We ran rev-vdW-DF2 with spin-orbit coupling on 6-layer MoS2 in the AbA/BcB/AbA/BcB/CaC/BcB stacking order (atomic planes listed from the bottom, A/B/C for anions and a/b/c for cations) (remark: not checked against measurements) and found that its change in average atomic-site electrostatic potential from layer 1 to layer 2 (numbered from the bottom up) is -51.4 mV, its change in average atomic-site electrostatic potential from layer 2 to layer 3 (numbered from the bottom up) is 60.5 mV, its change in average atomic-site electrostatic potential from layer 3 to layer 4 (numbered from the bottom up) is -62.2 mV, its change in average atomic-site electrostatic potential from layer 4 to layer 5 (numbered from the bottom up) is -61.6 mV and its change in average atomic-site electrostatic potential from layer 5 to layer 6 (numbered from the bottom up) is 51.3 mV.